Simulation summary

With DFT-r2SCAN, we obtain for ZnTeO$_4$ in Pnc2, No. 30 a second-order elastic constant C$_{11}$ of 273 GPa, a second-order elastic constant C$_{12}$ of 105 GPa, a second-order elastic constant C$_{13}$ of 83.9 GPa, a second-order elastic constant C$_{22}$ of 249 GPa, a second-order elastic constant C$_{23}$ of 138 GPa and a second-order elastic constant C$_{33}$ of 291 GPa.
With r²SCAN+rVV10, we obtain for C$_5$H$_4$N$_2$O$_4$Zn in P2$_1$/c, No. 14 a second-order elastic constant C$_{44}$ of 10.8 GPa, a second-order elastic constant C$_{55}$ of 9.0 GPa, a second-order elastic constant C$_{66}$ of 19.2 GPa, a second-order elastic constant C$_{15}$ of 1.6 GPa, a second-order elastic constant C$_{25}$ of -5.5 GPa and a second-order elastic constant C$_{35}$ of 1.3 GPa.
With DFT-r2SCAN, we obtain for La2Ru2Ge in C2/c a second-order elastic constant C$_{44}$ of 30.8 GPa, a second-order elastic constant C$_{55}$ of 19.0 GPa, a second-order elastic constant C$_{66}$ of 27.4 GPa, a second-order elastic constant C$_{15}$ of -10.4 GPa, a second-order elastic constant C$_{25}$ of 1.2 GPa and a second-order elastic constant C$_{35}$ of -16.2 GPa.
With r²SCAN+rVV10, we obtain for C10H12O3N2 in P1 a second-order elastic constant C$_{44}$ of 7.9 GPa, a second-order elastic constant C$_{55}$ of 5.3 GPa, a second-order elastic constant C$_{66}$ of 11.0 GPa, a second-order elastic constant C$_{14}$ of 1.6 GPa, a second-order elastic constant C$_{15}$ of -1.6 GPa and a second-order elastic constant C$_{16}$ of 6.5 GPa.
With r²SCAN+rVV10, we obtain for BaBSe$_3$ in C2/m, No. 12 a second-order elastic constant C$_{46}$ of -1.7 GPa.
Calculations on LaMnGeO5 in P-1 with r²SCAN+U yield a second-order elastic constant C$_{24}$ of 16.0 GPa, a second-order elastic constant C$_{25}$ of 1.8 GPa, a second-order elastic constant C$_{26}$ of -9.2 GPa, a second-order elastic constant C$_{34}$ of -13.1 GPa, a second-order elastic constant C$_{35}$ of -24.3 GPa and a second-order elastic constant C$_{36}$ of -4.8 GPa.
Calculations on Fe$_3$Rh$_2$Pd$_3$ in Pmmm, No. 47 with DFT-r2SCAN yield a second-order elastic constant C$_{11}$ of 248 GPa, a second-order elastic constant C$_{12}$ of 129 GPa, a second-order elastic constant C$_{13}$ of 186 GPa, a second-order elastic constant C$_{22}$ of 260 GPa, a second-order elastic constant C$_{23}$ of 177 GPa and a second-order elastic constant C$_{33}$ of 236 GPa.
With DFT-r2SCAN, we obtain for BaAgIn$_3$ in I4mm, No. 107 a second-order elastic constant C$_{11}$ of 77.6 GPa, a second-order elastic constant C$_{12}$ of 16.5 GPa, a second-order elastic constant C$_{13}$ of 38.5 GPa, a second-order elastic constant C$_{33}$ of 72.1 GPa, a second-order elastic constant C$_{44}$ of 27.0 GPa and a second-order elastic constant C$_{66}$ of 21.1 GPa.
With DFT-r2SCAN, we obtain for YScPt in P-62m a second-order elastic constant C$_{11}$ of 133 GPa, a second-order elastic constant C$_{12}$ of 90.4 GPa, a second-order elastic constant C$_{13}$ of 65.9 GPa, a second-order elastic constant C$_{33}$ of 134 GPa and a second-order elastic constant C$_{44}$ of 19.1 GPa.
With DFT-r2SCAN, we obtain for Hg$_2$V$_2$O$_7$ in Pnma, No. 62 a second-order elastic constant C$_{44}$ of 48.0 GPa, a second-order elastic constant C$_{55}$ of 25.6 GPa and a second-order elastic constant C$_{66}$ of 30.4 GPa.
Calculations on Sr$_2$LaWO$_6$ in P$\bar{1}$, No. 2 with r²SCAN+U yield a second-order elastic constant C$_{45}$ of -0.9 GPa, a second-order elastic constant C$_{46}$ of -4.9 GPa and a second-order elastic constant C$_{56}$ of 4.2 GPa.
With r²SCAN+U, we obtain for CaLaFeVO$_6$ in Pc, No. 7 a second-order elastic constant C$_{44}$ of 95.9 GPa, a second-order elastic constant C$_{55}$ of 93.0 GPa, a second-order elastic constant C$_{66}$ of 75.8 GPa, a second-order elastic constant C$_{15}$ of -12.2 GPa, a second-order elastic constant C$_{25}$ of -0.9 GPa and a second-order elastic constant C$_{35}$ of 1.1 GPa.
Calculations on C$_{18}$H$_{16}$CdN$_{14}$O$_2$ in P$\bar{1}$, No. 2 with r²SCAN+rVV10 yield a second-order elastic constant C$_{45}$ of 5.6 GPa, a second-order elastic constant C$_{46}$ of 1.7 GPa and a second-order elastic constant C$_{56}$ of -0.6 GPa.
With DFT-r2SCAN, we obtain for NbNi$_2$Zn in P4/mmm, No. 123 a second-order elastic constant C$_{11}$ of 267 GPa, a second-order elastic constant C$_{12}$ of 137 GPa, a second-order elastic constant C$_{13}$ of 160 GPa, a second-order elastic constant C$_{33}$ of 234 GPa, a second-order elastic constant C$_{44}$ of 122 GPa and a second-order elastic constant C$_{66}$ of 59.0 GPa.
Calculations on magnesium dimolybdate in P2$_1$/c, No. 14 with DFT-r2SCAN yield a second-order elastic constant C$_{44}$ of 10.4 GPa, a second-order elastic constant C$_{55}$ of 16.1 GPa, a second-order elastic constant C$_{66}$ of 19.9 GPa, a second-order elastic constant C$_{15}$ of 8.0 GPa, a second-order elastic constant C$_{25}$ of -0.9 GPa and a second-order elastic constant C$_{35}$ of 1.1 GPa.
With DFT-r2SCAN, we obtain for Y$_2$CuAs in Amm2, No. 38 a second-order elastic constant C$_{11}$ of 148 GPa, a second-order elastic constant C$_{12}$ of 59.3 GPa, a second-order elastic constant C$_{13}$ of 52.2 GPa, a second-order elastic constant C$_{22}$ of 139 GPa, a second-order elastic constant C$_{23}$ of 50.9 GPa and a second-order elastic constant C$_{33}$ of 147 GPa.
With r²SCAN+rVV10, we obtain for NaAu(CN$_3$S$_2$)$_2$·3H$_2$O in P$\bar{1}$, No. 2 a second-order elastic constant C$_{45}$ of 0.3 GPa, a second-order elastic constant C$_{46}$ of 0.2 GPa and a second-order elastic constant C$_{56}$ of 2.2 GPa.
Calculations on Mn$_3$RuN in Pmmm, No. 47 with DFT-r2SCAN yield a second-order elastic constant C$_{11}$ of 284 GPa, a second-order elastic constant C$_{12}$ of 85.5 GPa, a second-order elastic constant C$_{13}$ of 47.9 GPa, a second-order elastic constant C$_{22}$ of 315 GPa, a second-order elastic constant C$_{23}$ of 94.8 GPa and a second-order elastic constant C$_{33}$ of 273 GPa.
With DFT-r2SCAN, we obtain for LN in C2/m, No. 12 (remark: elastically unstable) a second-order elastic constant C$_{11}$ of 199 GPa, a second-order elastic constant C$_{12}$ of 80.0 GPa, a second-order elastic constant C$_{13}$ of -7.5 GPa, a second-order elastic constant C$_{22}$ of 211 GPa, a second-order elastic constant C$_{23}$ of 0.9 GPa and a second-order elastic constant C$_{33}$ of 98.9 GPa.
Calculations on BaScGe in P4/nmm, No. 129 with DFT-r2SCAN yield a second-order elastic constant C$_{11}$ of 82.3 GPa, a second-order elastic constant C$_{12}$ of 6.1 GPa, a second-order elastic constant C$_{13}$ of 30.6 GPa, a second-order elastic constant C$_{33}$ of 46.9 GPa, a second-order elastic constant C$_{44}$ of 13.5 GPa and a second-order elastic constant C$_{66}$ of 27.4 GPa.
Calculations on copper(II) selenate in C222$_1$, No. 20 with DFT-r2SCAN yield a second-order elastic constant C$_{44}$ of 49.9 GPa, a second-order elastic constant C$_{55}$ of 23.4 GPa and a second-order elastic constant C$_{66}$ of 23.3 GPa.
Calculations on LaTa$_2$O$_5$N in P2$_1$, No. 4 with DFT-r2SCAN yield a second-order elastic constant C$_{46}$ of -0.8 GPa.
Calculations on Na2Al2Si3O10·3H2O in Cc with DFT-r2SCAN yield a second-order elastic constant C$_{11}$ of 118 GPa, a second-order elastic constant C$_{12}$ of 36.2 GPa, a second-order elastic constant C$_{13}$ of 31.6 GPa, a second-order elastic constant C$_{22}$ of 87.7 GPa, a second-order elastic constant C$_{23}$ of 38.0 GPa and a second-order elastic constant C$_{33}$ of 56.4 GPa.
With DFT-r2SCAN, we obtain for Y6As2PS3 in C2/m a second-order elastic constant C$_{46}$ of -10.5 GPa.